DFT results

FeAsS (Pmn21) by r²SCAN → maximum ρλ over the transport axes 204 ×10⁻¹⁶ Ω m²
tetragonal Nb4KO6 (#123) by r²SCAN → B_0 197 GPa